a-WO3:OH (4.1 nm⁻², W native-oxide model) after MoO2Br2 chemisorption, O-H* + MoO2Br2 → O-MoO2Br* + HBr, reaction MoO2Br* + H2 → MoHO2* + HBr, 1.46 nm² cell; r²SCAN+rVV10 (remark: one patch of a glass that a learned potential made); d_TS(H–Br) of the bond formed in the reaction 1.54 Å; d_TS(Mo–H) of the bond formed in the reaction 1.78 Å; interatomic H–H distance at the TS for a bond that breaks 1.23 Å; d_TS(Mo–Br) of the bond cleaved in the reaction 3.11 Å; lower bound for the imaginary normal-mode frequency of the first-order saddle point 40 cm^-1; ZPE correction to the transition-state energy, relative to the separated reactants 0.08 eV
product state of O-H* + MoO2Br2 → O-MoO2Br* + HBr on hydroxylated monoclinic ZrO2(-111) (4.5 bridging OH nm⁻²), reaction MoO2Br* + H2 → MoHO2* + HBr, 1.33 nm² cell; r²SCAN+rVV10 (remark: the reference surface relaxed to a lower form); d_TS(H–Br) of the bond formed in the reaction 1.74 Å; d_TS(Mo–H) of the bond formed in the reaction 1.89 Å; interatomic H–H distance at the TS for a bond that breaks 0.98 Å; d_TS(Mo–Br) of the bond cleaved in the reaction 3.40 Å; lower bound for the imaginary normal-mode frequency of the first-order saddle point 189 cm^-1; ZPE correction to the transition-state energy, relative to the separated reactants 0.07 eV